First-principles data

| Compound | Space group | System | Functional | Remark | Result |
|---|---|---|---|---|---|
| gas-phase dissociation Rh(EtCp)(CO)⁺ → Rh(CO)⁺ + EtCp | - | - | ωB97M-V//ωB97X-D3(BJ) | not checked against measurements | energy change on dissociation at 0 K 4.00 eV |
| bare amorphous InGaZnO4 | - | N atom (bonded to 2 C and Hf) of intact adsorbed HfCp(NMe2)3, coverage 0.86 per nm² | HSE06 ΔSCF on r2SCAN+rVV10 geometries | not checked against measurements; one small patch, and a learned potential made the glass | XPS N 1s chemical shift referenced to N bonded to 2 C and one Hf in gaseous tris(dimethylamido)cyclopentadienylhafnium 0.60 eV |
| m-ZrO2 (110) slab in vacuum (P21/c, 3 cation layers) | - | clean surface | r2SCAN+rVV10 | not checked against measurements | cation Bader charge averaged over cation layer 1 (layer 1 at the face with the higher vacuum level) 2.60 e; cation Bader charge averaged over cation layer 2 (layer 1 at the face with the higher vacuum level) 2.65 e; cation Bader charge averaged over cation layer 3 (layer 1 at the face with the higher vacuum level) 2.58 e |
| unsupported 6-cation-layer (010) slab cleaved from ferroelectric o-HfO2 (Pca21) | - | pristine surfaces, 2×1 in-plane supercell, bulk polarization along c | r2SCAN+rVV10 | not checked against measurements | avg. O bond length (O CN = 2, higher-E_vac side) 1.96 Å; average net Bader charge of O with 2 cation neighbors at the face with the higher E_vac -1.22 e; avg. O bond length (O CN = 3, higher-E_vac side) 2.12 Å; average net Bader charge of O with 3 cation neighbors at the face with the higher E_vac -1.34 e; avg. O bond length (O CN = 4, higher-E_vac side) 2.21 Å; average net Bader charge of O with 4 cation neighbors at the face with the higher E_vac -1.37 e |
| molybdenum phosphide | P-6m2, No. 187 | WC-type crystal, [10-10] tensile test, cell otherwise free to relax | DFT (r2SCAN) | - | elastic strain energy per atom under a tensile strain of 1% 1.4 meV atom⁻¹; elastic strain energy per atom under a tensile strain of 2.5% 8.2 meV atom⁻¹; elastic strain energy per atom under a tensile strain of 5% 31.2 meV atom⁻¹; elastic strain energy per atom under a tensile strain of 7.5% 66.9 meV atom⁻¹; elastic strain energy per atom under a tensile strain of 10% 113.4 meV atom⁻¹; elastic strain energy per atom under a tensile strain of 12.5% 168.9 meV atom⁻¹ |
| titanium disilicide | Fddd, No. 70 | niobium on the titanium sublattice at the (001) stacking fault, displacement vector 1/4[110], lattice parameters b < a < c | RPBE on r2SCAN geometries | not checked against measurements | E_seg at the site nearest the fault plane, negative for binding -0.045 eV |
| clean NiAl(110) | - | intact adsorbed CF, areal coverage of 1.08 per square nanometer | r2SCAN on r2SCAN+rVV10 geometries | at best metastable, as a reacted form is lower | work function of the adsorbate-covered surface 5.04 eV |
| the product complex of the gas-phase silylation Ru(C2H5)Cp(CO)2 + SiH4 → Ru(C2H5)(SiH3)(CO)2 + CpH | - | singlet | ωB97X-D3(BJ) | - | molar entropy at 298 K and 1 bar referenced to the isolated reactants -164.0 J/(mol K); C–Si bond length for the shorter additional bond between the two reactants 2.68 Å; bond order (Mayer) of the shorter extra carbon–silicon bond joining the two reactants 0.15; C–Si bond length for the longer additional bond between the two reactants 2.83 Å; C-Si Mayer bond index for the longer of the additional bonds between the reactant fragments 0.13; q_Hirshfeld (first reactant fragment) 0.09 e |
| gas-phase dissociative ionization e⁻ + Ni(CO)3(PMe3) → Ni(CO)2(PMe3)⁺ + CO + 2 e⁻ | - | - | PBE0-D3(BJ)//ωB97X-D3(BJ) | not checked against measurements; the double hybrid and the other functionals disagree | 0 K thermochemical threshold energy 7.87 eV |
| beta-silicon nitride | - | substitutional Ag on the Si site | DD-RSH-CAM | less sure for a partly filled d or f shell | ε(+1/0) − Ev 0.67 eV; Ec − ε(+1/0) 6.21 eV; ε(0/−1) − Ev 1.53 eV; Ec − ε(0/−1) 5.35 eV; ε(−1/−2) − Ev 2.41 eV; Ec − ε(−1/−2) 4.47 eV |
| *Sc(C2H5)Cl2 + *H → *ScCl2 + *C2H6 on the mixed Al/Sc-terminated Al3Sc(111) surface | - | - | harmonic transition-state theory on rev-vdW-DF2 | this method missed its lab check on barriers | log10 of the forward reaction rate per site in s⁻¹ at unit coverages and 200 °C 0.2; log10 of the forward reaction rate per site in s⁻¹ at unit coverages and 300 °C 2.6; log10 of the forward reaction rate per site in s⁻¹ at unit coverages and 400 °C 4.3; common logarithm of the rate constant of the back reaction in s⁻¹ per site, at 300 °C and unit coverages 2.5 |
| H-covered Si(001)-2×1 | - | reaction SiHCl(g) + H* → SiH2Cl* (insertion in a surface bond) at a surface Si atom, 2.36 nm² cell | transition-state theory on ωB97M-V//r2SCAN+rVV10 | not checked against measurements | log10 k_ads→TS (k in s⁻¹) at 800 °C 11.3; log10 k_ads→TS (k in s⁻¹) at 1000 °C 11.6 |
| alpha-quartz silica | - | complex formed by substitutional Hf on the Si site and H in an interstitial position, M_tot = 1 μ_B at q = 0, M_tot = 0 μ_B at q = -1, metastable state at q = -1 | DD-r2SCAN | one charge is never the lowest (negative U) | mass-weighted structural difference ΔQ = (Σ mi ΔR_i²)^½ between charge states 0 and -1 6.38 amu^½ Å; maximum displacement of any atom between the q = 0 and q = -1 geometries 0.60 Å |
| Mo (110), bare | - | reaction Si(OH)(OtBu)3 → Si(OtBu)3* + OH* (Si(OH)(OtBu)3 = tris(tert-butoxy)(hydroxy)silane), 1.12 nm² periodic slab model | RPBE//r2SCAN+rVV10 | not checked against measurements | reaction energy to the adsorbed products relative to the separated reactants (annealed surface) 0.49 eV |
| reaction 4/3 AlH3(N(CH3)3)(g) + 1/2 [RuCl4]2(g) → Ru(s) + 4/3 AlCl3(g) + 4/3 N(CH3)3(g) + 2 H2(g) | - | - | RPBE//rev-vdW-DF2 | this method missed its lab check, putting depositions too far uphill | ΔE_rxn (electronic) -5.73 eV; ΔG_rxn (200 °C, each gas at 1 bar) -7.54 eV; ΔG_rxn (300 °C, each gas at 1 bar) -7.89 eV; ΔG_rxn (400 °C, each gas at 1 bar) -8.23 eV |
| ZrSiO4 in the amorphous state | - | reaction Si-O + H2O → Si-OH + H-O of one molecule with one Si-O bond, single typical bond, r = 1.58 Å, nearest neighbors 4 O for the attacked Si and 1 Si + 1 Zr for the leaving O, θ = 140° at that O, molecule alongside but not yet reacted | r2SCAN+rVV10 | a learned potential made the glass; other bonds change too | leaving-group distance d(Si–O_lg) at the attacked Si 1.58 Å; Si(attacked)–O(molecule) distance 3.65 Å; O(molecule)–H(transferred) distance 0.99 Å; distance between the leaving O and the transferred H 3.04 Å |
| unsupported ultrathin film of alpha-phase Al2O3 (corundum, R-3c) consisting of 8 cation layers parallel to (01-12) | - | pristine surface, indexed using lattice parameters 4.8, 4.8 and 13.0 Å | LDA on r2SCAN+rVV10 geometries | not checked against measurements | surface energy per unit area (mean of both faces) 2.03 J m-2; energy relative to the bulk α (corundum, R-3c) phase 385.7 meV per cation; absolute vacuum-level difference between the two surfaces 0.00 eV |
| surface reaction SiClN(CH3)2* → N(CH3)2* + SiCl* on the Si termination of TiSi(210) indexed with b < c < a | - | - | r2SCAN+rVV10//rev-vdW-DF2 | not checked against measurements | surface reaction energy ΔE, each adsorbate in its own cell 0.70 eV |
| non-crystalline Ga-Zn oxide of metal composition Ga:Zn = 5:1 | - | Ga atom (bonded to 4 O at 1.82 to 1.93 Å), quenched sample no. 1, free of defects | LAK on r2SCAN geometries | such values missed their lab check; a learned potential made the glass | ⁷¹Ga NMR quadrupolar coupling parameter C_Q 26.4 MHz |
| monoanion [TiOCl2(OH)(H2O)2]⁻ in water solution | - | oct., spin mult. 1 | B3LYP-D4/C-PCM with 12 explicit outer waters | - | Ti–Cl bond length (avg.) 2.481 Å; Ti–oxo bond length (avg.) 1.657 Å; Ti–O(H) bond length (avg.) 1.873 Å; average Ti–O distance to the coordinated water molecules 2.373 Å; number of solute–H···OH₂ hydrogen bonds to the outer waters 5; total number of HBs accepted from the outer solvating waters 7 |
| niobium nitride | Fm-3m, No. 225 | under (111)[11-2] shear, all other stress components relaxed | DFT-PBEsol | not checked against measurements; in r2SCAN the structure is unstable, or nearly so, even before it's strained; earlier instabilities weren't tested | shear strain (engineering) at peak stress 10.5 % |
| CaZrO3 in its perovskite form | - | monodomain epitaxial (111) film, misfit strain +2%, P21/c symmetry, a ≤ b ≤ c in pseudocubic notation, at 0 K and constant strain | r2SCAN+rVV10 with PBEsol's Born charges and ε∞ | not checked against measurements | out-of-plane differential permittivity averaged over fields from −1 to +1 MV/cm 40.7; field-induced polarization perpendicular to the film at 1 MV/cm 3.52 μC/cm²; stored energy density U (E = 1 MV/cm, out of plane) 1.74 J/cm³ |
| gas-phase reaction Zr(NMe2)3(Me-amd) → Zr(NMe2)2(Me-amd) + NMe2 | - | Me-amd: N,N'-dimethylacetamidinato | PBE0-D3(BJ) | not checked against measurements | bond dissociation enthalpy at 298 K 335.9 kJ/mol; entropy change of the reaction at 298 K and 1 bar 198 J/(mol K) |
| Pt(111) with its terrace covered by 3.7 Cl per nm² | - | etch step *PtCl + *Cl → PtCl2(g) (the Pt is an adatom, and takes Cl from the terrace), in-plane supercell area: 1.07 nm2 | rev-vdW-DF2//r2SCAN+rVV10 | not checked against measurements; a higher saddle may lie on the way; its electronic state is in doubt; the saddle may be that of another motion | forward activation energy 0.16 eV; barrier for the reverse step, starting from the adsorbed products 0.39 eV |
| F-terminated wurtzite ZnO(10-10) with 11.9 F/nm² | - | ligand transfer F* + GeCl4 → Cl* + GeFCl3, which hands Cl to a top Zn atom (originally bonded to 4 F and 1 O), in-plane supercell area: 1.34 nm2 | r2SCAN+rVV10 | the surface is metastable, as it has a lower form | transition-state Bader charge of the reacting Zn atom 1.41 e; transition-state Bader charge of the reacting F atom -0.77 e; transition-state Bader charge of the reacting Ge atom 2.04 e; transition-state Bader charge of the reacting Cl atom -0.52 e |
| H-covered GaN(0001), with one Al atom in the nearest like top site that isn't bonded to the site | - | reaction H* + H* → H2(g) (recombinative desorption) at two neighbouring top atoms (Ga-H and Ga-H), H on three top atoms in four, 1.05 nm² cell | r2SCAN+rVV10 | not checked against measurements | reaction energy ΔEr to the isolated products 2.40 eV; energy of reaction to the adsorbed products (desorption not included) 2.16 eV; desorption energy of the gas-phase product 0.23 eV |
| reaction Nb(N(CH3)2)5(g) + Si2H6(g) → NbSi2(s) + 5 CH3NCH2(g) + 11/2 H2(g) | - | - | rev-vdW-DF2 | this method missed its lab check, putting depositions too far uphill | ΔE_rxn (electronic) 4.42 eV; ΔG_rxn (200 °C, each gas at 1 bar) -2.16 eV; ΔG_rxn (300 °C, each gas at 1 bar) -3.33 eV; ΔG_rxn (400 °C, each gas at 1 bar) -4.50 eV |
| neutral La atom interacting with a neutral Tl atom in vacuum | - | ΔE = E_pair − ΣE_atom, lowest electronic state identified | scalar-relativistic CCSD(T) | not checked against measurements | interaction potential at an internuclear distance of 0.45 Å 6685.4 eV; interaction potential at an internuclear distance of 0.5 Å 4856.1 eV; interaction potential at an internuclear distance of 0.6 Å 2687.5 eV; interaction potential at an internuclear distance of 0.8 Å 951.2 eV; interaction potential at an internuclear distance of 0.9 Å 594.3 eV; interaction potential at an internuclear distance of 1 Å 375.9 eV |
| tetragonal (P42/nmc) HfO2 with La on 12.5% of the cation sites, Ce on 6.25% of the cation sites and compensating vacancies on 3.12% of the O sites | - | stress-free, one quasi-random Hf26La4Ce2O62 cell | DFT-PBEsol | the same calculation in r2SCAN+rVV10 missed its lab check; the polar phase is strongly distorted; the tetragonal cell is distorted, and is tetragonal only on average | relative energy (polar Pca2_1 phase = 0) -6.7 meV per formula unit |
| polar orthorhombic (Pca21) ZrO2 with Al on 6.25% of the cation sites and compensating vacancies on 1.56% of the O sites | - | (001) film at +1% biaxial strain, one quasi-random Zr30Al2O63 cell | r2SCAN+rVV10 | not checked against measurements | one third of the trace of the static dielectric tensor at fixed strain 29.3; out-of-plane static dielectric constant at fixed strain 36.4; direction-averaged optical permittivity 4.93; static dielectric constant along the long a axis at fixed strain 21.2; strain-clamped static dielectric constant εbb 30.4; εc at fixed strain (static, polar axis) 36.4 |
| fcc Rh symmetric tilt Σ5 (310)/[001] GB with S solute | - | solute coverage of one atom per 0.91 nm² | DFT (r2SCAN) | not checked against measurements | solute energy at the most stable free-surface site on either side of the fracture, relative to substitutional solution in bulk Rh (negative = segregates) -4.03 eV |
| aqueous Si–Si hydrolysis of the silicon model cluster SiH2(OH)–SiH3 | - | 3 additional explicit water molecules, pure water, direct pathway without an adduct | ωB97M-V/SMD//B3LYP-D4 | this method missed its lab check | G(reactant complex) − G(separated reactants) at 25 °C 14.7 kJ/mol; Gibbs free energy of TS1 (Si–O formation, Si–Si cleavage and H transfer) relative to the separated reactants at 25 °C 101.8 kJ/mol; ΔG of the intermediate vs. separated reactants (bond broken, new group bound to the center, 25 °C) 80.1 kJ/mol; Gibbs free energy of the product complex relative to the separated reactants at 25 °C -94.7 kJ/mol |